First-principles data

We ran harmonic transition-state theory on RPBE//rev-vdW-DF2 on the Si2H6* → 2 SiH3* step on Mo(110) bearing an adlayer of 2.9 (CH3)3CN/nm² (1.75 nm² cell) (remark: the path may rise further; any barrier to entering the layer is left out; only an estimate, as no saddle converged) and found that its log10 of the reactive sticking coefficient at 300 °C, neglecting site blocking by the layer is -13.8. We ran harmonic transition-state theory on rev-vdW-DF2 on the reaction RuO4* → RuO3* + O* on Ru(0001) precovered with 5.9 NH per nm² (1.02 nm² cell) (remark: this method missed its lab check on clean surfaces' barriers; may be too fast, as any rise to the separated fragments isn't counted) and found that its log10 of the reactive sticking coefficient at 300 °C, neglecting site blocking by the layer is 0.0. We ran harmonic transition-state theory on optB88-vdW//rev-vdW-DF2 on the reaction Rh(C2H4)2(Cp)* → Rh(C2H4)(Cp)* + C2H4* on Rh(111) precovered with 1.9 (Cp) per nm² (1.57 nm² cell) (remark: the same calculation in rev-vdW-DF2 missed its lab check on clean surfaces' barriers; any barrier to entering the layer is left out; only an estimate, as no saddle converged; may be too fast, as any rise to the separated fragments isn't counted) and found that its log10 of the reactive sticking coefficient at 300 °C, neglecting site blocking by the layer is -1.8. We ran harmonic transition-state theory on RPBE//rev-vdW-DF2 on CH3CH2OH(a) → CH3CH2O(a) + H(a) on the Ir(111) surface with a preadsorbed fluorine density of 11.6 atoms/nm² (1.03 nm² cell) (remark: any barrier to entering the layer is left out) and found that its log10 of the reactive sticking coefficient at 300 °C, neglecting site blocking by the layer is -8.5. We ran harmonic transition-state theory on RPBE//rev-vdW-DF2 on the loss of CH3 from Al(CH3)3* to give Al(CH3)2* + CH3* on Al-terminated θ-CuAl2(001) already covered by 4.1 CH3 per nm² (1.46 nm² cell) (remark: the saddle has no imaginary mode on a rigid slab; the surface itself rearranges; may be too fast, as any rise to the separated fragments isn't counted) and found that its log10 of the reactive sticking coefficient at 300 °C, neglecting site blocking by the layer is -12.0.